Crystal; Case; Theory; Remark; Result
clean Ir(111) single-crystal surface; ordered monolayer of the phosphonic acid C6H7O3P (R-PO(OH)2 → RPO3* + H2, R = phenyl), coverage 3.93 molecules nm⁻², 2 per surface cell; BEEF-vdW on rev-vdW-DF2 geometries; "this kind of calculation missed its lab check; such changes were mostly too negative"; change in work function on coating -1.68 eV
clean MgO(100) surface; ordered monolayer of the thiol C12H26S (R-SH → RS* + H*, R = dodecyl, H* on a surface anion), coverage 3.25 molecules nm⁻², 2 per surface cell; rev-vdW-DF2; "this kind of calculation missed its lab check; such changes were mostly too negative; protons moved, so the layer isn't quite the equation's product"; change in work function on coating (the step in the vacuum level, with no band bending) 0.48 eV
clean Cu(110) single-crystal surface; ordered monolayer of the thiol C18H38S (R-SH → RS* + ½ H2, R = octadecyl), coverage 5.58 molecules nm⁻², 1 per surface cell; optB88-vdW on rev-vdW-DF2 geometries; "this kind of calculation missed its lab check; without the metal adatoms that real thiolates bind; such changes were mostly too negative; noisy by about 0.05 eV; a thicker slab binds a little more weakly"; change in work function on coating -0.97 eV
bare monoclinic ZrO2(-111); ordered monolayer of the amine C10H6F17N (R-NH2 → RNH2*, R = 1H,1H,2H,2H-perfluorodecyl), 2.25 molecules per nm², 1 per cell; optB88-vdW on rev-vdW-DF2 geometries; "this kind of calculation missed its lab check; such changes were mostly too negative"; change in work function on coating (the step in the vacuum level, with no band bending) -0.63 eV
uncoated W₂N(001) in the tetragonal β-Mo₂N structure type; ordered monolayer of the carboxylic acid C19H38O2 (R-COOH → RCOO* + ½ H2, R = octadecyl), coverage 3.64 molecules nm⁻², 2 per surface cell; optB88-vdW on rev-vdW-DF2 geometries; "this kind of calculation missed its lab check; such changes were mostly too negative; noisy by about 0.05 eV"; change in work function on coating -1.22 eV
bare tetragonal SrTiO3(001), SrO-ended; ordered monolayer of the alcohol C18H38O (R-OH → RO* + H*, R = octadecyl, H* on a surface anion), coverage 4.95 molecules nm⁻², 3 per surface cell; rev-vdW-DF2; "this kind of calculation missed its lab check; such changes were mostly too negative"; change in work function on coating (the step in the vacuum level, with no band bending) 1.78 eV
4H-SiC(0001) with one OH on every top-layer Si atom; ordered monolayer of the silanetriol C6H8O3Si (O-H* + R-Si(OH)3 → O-Si(OH)2R* + H2O, R = phenyl), coverage 3.49 molecules nm⁻², 2 per surface cell; r²SCAN+rVV10 on rev-vdW-DF2 geometries; "this kind of calculation missed its lab check; on the hexagonally stacked one of this polytype's two terraces; such changes were mostly too negative; the silanes aren't cross-linked; the uncoated slab has two close forms, which differ in work function"; change in work function on coating (the step in the vacuum level, with no band bending) -0.06 eV
clean Ta(110) single-crystal surface; ordered monolayer of the phosphonic acid C10H6F17O3P (R-PO(OH)2 → RPO3* + H2, R = 1H,1H,2H,2H-perfluorodecyl), coverage 2.61 molecules nm⁻², 1 per surface cell; r²SCAN+rVV10 on rev-vdW-DF2 geometries; "this kind of calculation missed its lab check; such changes were mostly too negative"; change in work function on coating -1.57 eV
clean wurtzite ZnO(101̄0); ordered monolayer of the carboxylic acid C13H10O2 (R-COOH → RCOO* + H*, R = biphenyl-4-yl, H* on a surface anion), coverage 3.98 molecules nm⁻², 2 per surface cell; rev-vdW-DF2; "this kind of calculation missed its lab check; such changes were mostly too negative"; change in work function on coating (the step in the vacuum level, with no band bending) -1.28 eV
clean RuAl(110) surface; ordered monolayer of the phosphonic acid C8H19O3P (R-PO(OH)2 → RPO3H* + ½ H2, R = octyl), coverage 3.19 molecules nm⁻², 2 per surface cell; rev-vdW-DF2; "this kind of calculation missed its lab check; r2SCAN+rVV10's magnetism here may be an artefact; such changes were mostly too negative"; change in work function on coating -1.39 eV
clean Co(0001) single-crystal surface; ordered monolayer of the carboxylic acid C12H22O2 (R-COOH → RCOO* + ½ H2, R = undec-10-enyl), coverage 5.44 molecules nm⁻², 2 per surface cell; rev-vdW-DF2; "this kind of calculation missed its lab check; such changes were mostly too negative"; change in work function on coating -1.24 eV
clean Al(111) single-crystal surface; ordered monolayer of the thiol C4H10S (R-SH → RS* + ½ H2, R = butyl), coverage 4.15 molecules nm⁻², 2 per surface cell; BEEF-vdW on rev-vdW-DF2 geometries; "this kind of calculation missed its lab check; such changes were mostly too negative; a thicker slab binds a little more weakly"; change in work function on coating -0.77 eV
pristine (0001) surface of hexagonal La₂O₃; ordered monolayer of the phosphonic acid C18H39O3P (R-PO(OH)2 → RPO3H* + H*, R = octadecyl, H* on a surface anion), coverage 4.99 molecules nm⁻², 2 per surface cell; optB88-vdW on rev-vdW-DF2 geometries; "this kind of calculation missed its lab check; such changes were mostly too negative; protons moved, so the layer isn't quite the equation's product; includes a rearrangement of the surface"; change in work function on coating (the step in the vacuum level, with no band bending) 0.22 eV
clean rutile TiO₂(110) slab; ordered monolayer of the sulfonic acid C8H18O3S (R-SO3H → RSO3* + H*, R = octyl, H* on a surface anion), coverage 5.23 molecules nm⁻², 2 per surface cell; optB88-vdW on rev-vdW-DF2 geometries; "this kind of calculation missed its lab check; sensitive to the slab's thickness; such changes were mostly too negative; not every molecule is bonded to the surface; protons moved, so the layer isn't quite the equation's product"; change in work function on coating (the step in the vacuum level, with no band bending) -0.95 eV
clean rutile GeO₂(110) slab; ordered monolayer of the sulfonic acid C8H18O3S (R-SO3H → RSO3* + H*, R = octyl, H* on a surface anion), coverage 4.2 molecules nm⁻², 3 per surface cell; BEEF-vdW on rev-vdW-DF2 geometries; "this kind of calculation missed its lab check; sensitive to the slab's thickness; such changes were mostly too negative; not every molecule is bonded to the surface"; change in work function on coating (the step in the vacuum level, with no band bending) -1.63 eV
clean Nb(110) single-crystal surface; ordered monolayer of the thiol C4H10S (R-SH → RS* + ½ H2, R = butyl), coverage 5.21 molecules nm⁻², 2 per surface cell; optB88-vdW on rev-vdW-DF2 geometries; "this kind of calculation missed its lab check; such changes were mostly too negative; noisy by about 0.05 eV"; change in work function on coating -2.28 eV
clean Pt(111) single-crystal surface; ordered monolayer of the sulfonic acid C18H38O3S (R-SO3H → RSO3* + ½ H2, R = octadecyl), coverage 4.28 molecules nm⁻², 2 per surface cell; optB88-vdW on rev-vdW-DF2 geometries; "this kind of calculation missed its lab check; such changes were mostly too negative; noisy by about 0.05 eV; includes a rearrangement of the surface"; change in work function on coating -1.41 eV
clean alpha-Al₂O₃ (0001); ordered monolayer of the thiol C12H23F3S (R-SH → RS* + H*, R = 12,12,12-trifluorododecyl, H* on a surface anion), coverage 3.83 molecules nm⁻², 3 per surface cell; rev-vdW-DF2; "this kind of calculation missed its lab check; such changes were mostly too negative; protons moved, so the layer isn't quite the equation's product; includes a rearrangement of the surface; a surface atom has sunk, which raises the work function, and another form may be as low"; change in work function on coating (the step in the vacuum level, with no band bending) 1.89 eV
bare NiAl(110); ordered monolayer of the phosphonic acid C18H39O3P (R-PO(OH)2 → RPO3H* + ½ H2, R = octadecyl), 4.33 molecules per nm², 1 per cell; BEEF-vdW on rev-vdW-DF2 geometries; "this kind of calculation missed its lab check; such changes were mostly too negative"; change in work function on coating -1.87 eV
clean TiN(100) surface; ordered monolayer of the carboxylic acid C12H24O3 (R-COOH → RCOO* + ½ H2, R = 11-hydroxyundecyl), coverage 3.2 molecules nm⁻², 2 per surface cell; optB88-vdW on rev-vdW-DF2 geometries; "this kind of calculation missed its lab check; such changes were mostly too negative; noisy by about 0.05 eV"; change in work function on coating -0.03 eV
clean GaN(101̄0) surface; ordered monolayer of C6H6O (R-OH → RO* + H*, R = phenyl, H* on a surface anion), coverage 2.43 molecules nm⁻², 2 per surface cell; r²SCAN+rVV10 on rev-vdW-DF2 geometries; "this kind of calculation missed its lab check; such changes were mostly too negative"; change in work function on coating (the step in the vacuum level, with no band bending) -0.83 eV
Si(111), with one OH on each top Si atom; ordered monolayer of the aminosilane C12H29NSi (O-H* + R-SiMe2(NMe2) → O-SiMe2R* + HNMe2, R = octyl), coverage 3.13 molecules nm⁻², 2 per surface cell; r²SCAN+rVV10 on rev-vdW-DF2 geometries; "this kind of calculation missed its lab check; such changes were mostly too negative; includes a rearrangement of the surface"; change in work function on coating (the step in the vacuum level, with no band bending) -0.30 eV
clean AlN(101̄0) surface; ordered monolayer of the alcohol C18H38O (R-OH → RO* + H*, R = octadecyl, H* on a surface anion), coverage 3.24 molecules nm⁻², 1 per surface cell; rev-vdW-DF2; "this kind of calculation missed its lab check; such changes were mostly too negative"; change in work function on coating (the step in the vacuum level, with no band bending) -0.07 eV
clean rutile SnO₂(110) slab; ordered monolayer of the thiol C6HF5S (R-SH → RS* + H*, R = pentafluorophenyl, H* on a surface anion), coverage 1.86 molecules nm⁻², 2 per surface cell; BEEF-vdW on rev-vdW-DF2 geometries; "this kind of calculation missed its lab check; sensitive to the slab's thickness; such changes were mostly too negative"; change in work function on coating (the step in the vacuum level, with no band bending) -0.61 eV
bare Ag(111); ordered monolayer of the phosphonic acid C2H7O3P (R-PO(OH)2 → RPO3H* + ½ H2, R = ethyl), 3.97 molecules per nm², 2 per cell; optB88-vdW on rev-vdW-DF2 geometries; "this kind of calculation missed its lab check; such changes were mostly too negative; noisy by about 0.05 eV"; change in work function on coating -0.62 eV
clean Rh(111) single-crystal surface; ordered monolayer of the phosphonic acid C4H11O3P (R-PO(OH)2 → RPO3H* + ½ H2, R = butyl), coverage 3.22 molecules nm⁻², 1 per surface cell; optB88-vdW on rev-vdW-DF2 geometries; "this kind of calculation missed its lab check; such changes were mostly too negative; noisy by about 0.05 eV"; change in work function on coating -1.31 eV
clean Au(111) single-crystal surface; ordered monolayer of the amine C18H39N (R-NH2 → RNH2*, R = octadecyl), coverage 3.92 molecules nm⁻², 2 per surface cell; optB88-vdW on rev-vdW-DF2 geometries; "this kind of calculation missed its lab check; such changes were mostly too negative; noisy by about 0.05 eV; without the herringbone reconstruction; not every molecule is bonded to the surface"; change in work function on coating -2.07 eV
clean Ru(0001) single-crystal surface; ordered monolayer of the phosphonic acid C12H27O3P (R-PO(OH)2 → RPO3H* + ½ H2, R = dodecyl), coverage 4.54 molecules nm⁻², 2 per surface cell; r²SCAN+rVV10 on rev-vdW-DF2 geometries; "this kind of calculation missed its lab check; such changes were mostly too negative"; change in work function on coating -2.65 eV
bare Ni(111); ordered monolayer of the amine C6H7N (R-NH2 → RNH2*, R = phenyl), 3.21 molecules per nm², 1 per cell; rev-vdW-DF2; "this kind of calculation missed its lab check; such changes were mostly too negative"; change in work function on coating -2.00 eV
bare WC(0001), ending in W; ordered monolayer of the phosphonic acid C6H7O3P (R-PO(OH)2 → RPO3H* + ½ H2, R = phenyl), 3.42 molecules per nm², 1 per cell; BEEF-vdW on rev-vdW-DF2 geometries; "this kind of calculation missed its lab check; such changes were mostly too negative"; change in work function on coating -2.65 eV
unpassivated θ-TaN(0001), Ta-terminated; ordered monolayer of the phosphonic acid C8H19O3P (R-PO(OH)2 → RPO3H* + ½ H2, R = octyl), coverage 4.48 molecules nm⁻², 1 per surface cell; r²SCAN+rVV10 on rev-vdW-DF2 geometries; "this kind of calculation missed its lab check; such changes were mostly too negative"; change in work function on coating -3.60 eV
clean ZrN(100) surface; ordered monolayer of the thiol C10H5F17S (R-SH → RS* + ½ H2, R = 1H,1H,2H,2H-perfluorodecyl), coverage 3.82 molecules nm⁻², 2 per surface cell; rev-vdW-DF2; "this kind of calculation missed its lab check; such changes were mostly too negative"; change in work function on coating 2.56 eV